Calculated properties

compound & space group & case & method & remark & result & lab value \\
\hline
TiMo$_{2}$Pt & Ama2, No. 40 & - & OFR2 & doubtful: it includes the strain energy of another functional's geometry & ΔH$_{f}$ -0.37 eV per atom & - \\
Sc$_{2}$InAlN$_{4}$ & Cmmm, No. 65 & -2% biaxial strain in the (100) plane & r²SCAN & - & calculated band gap E$_{g}$ 1.19 eV & - \\
Li2InScSe3S & P1 & - & GGA-PBEsol & - & speed of sound (shear waves, polycrystal) 1.675 km s⁻¹; Debye temperature from elastic constants 192.3 K & - \\
HfSi2GeO8 & Cmm2 & - & SevenNet-l3i5 (machine-learned potential) & - & bulk modulus K 226 GPa & - \\
Cs$_{2}$Na$_{2}$Mg$_{4}$SbAs$_{3}$ & I4mm, No. 107 & -2.4% biaxial strain in the (001) plane & HSE & - & calculated band gap E$_{g}$ 1.45 eV & - \\
TaCo2As2 & P-3m1 & - & PET-OMat-S (machine-learned potential) & - & average volume per atom 15.2 Å^3/atom & - \\
AlFBrI & R3m, No. 160 & - & r2SCAN+rVV10 & - & electron effective mass 0.84 mₑ & - \\
SrH$_{2}$PbO$_{2}$BrCl & Cm, No. 8 & +1% uniaxial strain along [100] & PET-OMat-S (machine-learned potential) & - & average volume per atom 19.7 Å^3/atom & - \\
YB2C2 & I4/mcm & - & LAK & - & DOS within ~0.2 eV of E$_{F}$ 0.159 states/eV per atom & - \\
NaLaTe$_{2}$ & P$\bar{3}$m1, No. 164 & - & r²SCAN & - & hole effective mass m$_{h}$* harmonically averaged over directions 0.494 mₑ & - \\
K2Na2Mg3ZnP4 & Fmm2 & - & r²SCAN & - & ω$_{max}$(Γ) of the simulation cell 358.5 1/cm; enthalpy of mixing ΔH$_{mix}$ from the P4mm end members KNaMg$_{2}$P$_{2}$ and KNaZn$_{2}$P$_{2}$ 0.761 meV per atom & - \\
wolframite-type MgWO$_{4}$ & - & - & r²SCAN & - & static ε$_{r}$ 13.3 & static permittivity = 18 (298 K, eps22 component, 5-500 kHz) \\
NaBrF$_{2}$ & P6$_{3}$/mmc, No. 194 & -0.5% uniaxial strain along [0001] & HSE & - & calculated lowest direct bandgap 3.212 eV & - \\
TiNiCuAl & F-43m & at 4 GPa & r²SCAN & - & lattice parameter a 5.864 Å; mass per unit volume 6.494 g/cc; avg. NN distance r$_{NN}$ 2.539 Å; shortest Ti–neighbor distance in the first coordination shell 2.539 Å; longest Ti–X distance (X = first-shell neighbor) 2.539 Å; (V − V$_{0}$)/V$_{0}$ -2.276 % & - \\
Na2TaBiO6 & R3 & -0.8% biaxial strain in the (0001) plane & r²SCAN & without LO-TO splitting & top zone-centre optical mode 832 1/cm & - \\
InGaPAs & P3m1, No. 156 & +0.8% biaxial strain in the (10-10) plane & GFN1-xTB (tight binding) & - & lowest Γ-point phonon frequency excluding acoustic modes (imaginary reported as negative) 27.38 1/cm & - \\
La$_{2}$Pd$_{4}$PtAu$_{3}$Ag$_{2}$ & Pm, No. 6 & - & PET-MAD-S 1.6 (machine-learned potential) & - & ΔH$_{f}$ -0.61 eV per atom & - \\
Sr$_{3}$AlO & Pm$\bar{3}$m, No. 221 & - & GGA-PBEsol & without LO-TO splitting & top zone-centre optical mode 233 1/cm & - \\
In$_{3}$AlSb$_{4}$ & Pm, No. 6 & - & HSE & - & calculated band gap E$_{g}$ 0.69 eV & - \\
VAu4 & I4/mmm & +3% biaxial strain in the (001) plane & HSE & - & average volume per atom 16.8 Å^3/atom & - \\
Cs2Sn2Cl5I & Amm2 & - & r²SCAN & - & ΔH$_{f}$ -1.57 eV per atom & - \\
TiVGe & I4/mmm, No. 139 & - & optB86b-vdW & doubtful: it includes the strain energy of another functional's geometry & ΔH$_{f}$ -0.60 eV per atom & - \\
Nb$_{4}$S$_{3}$Se$_{5}$ & P3m1, No. 156 & -2.4% uniaxial strain along [1-100] & r2SCAN+rVV10 & - & DOS within ~0.4 eV of E$_{F}$ 0.693 states/eV per atom & - \\
CsLiZnTe$_{2}$ & I$\bar{4}$m2, No. 119 & - & PET-OMat-S (machine-learned potential) & without LO-TO splitting & top zone-centre optical mode 309 1/cm & - \\
BaPbSnO$_{4}$ & Cmcm, No. 63 & - & GGA-PBEsol & - & average volume per atom 15.6 Å^3/atom & - \\
beta-KrF2 & P42/mnm & - & HSE & - & calculated band gap E$_{g}$ 4.77 eV & - \\
CaLa$_{2}$InS & P4/mmm, No. 123 & - & SevenNet-0 (machine-learned potential) & - & average volume per atom 32.2 Å^3/atom & - \\
ZnGa$_{2}$SnO$_{6}$ & P$\bar{3}$m1, No. 164 & - & r2SCAN+D3(BJ)-ATM & - & calculated lowest direct bandgap 0.189 eV & - \\
GeAsSe & Pnna, No. 52 & +1.5% uniaxial strain along [010] & rVV10 & - & total energy per atom referenced to zero strain 0.851 meV per atom; uniaxial normal stress (compression negative) 0.686 GPa & - \\
NbIr7 & Fm-3m & - & r²SCAN & - & ρ(300 K) 11.5 μΩ-cm & - \\
NbRhCo$_{4}$ & F$\bar{4}$3m, No. 216 & - & DFT-LDA & doubtful: it includes the strain energy of another functional's geometry & ΔH$_{f}$ -0.14 eV per atom & - \\
CsKIn$_{2}$O$_{2}$ & Cm, No. 8 & - & DFT-LDA & - & average volume per atom 24.0 Å^3/atom & - \\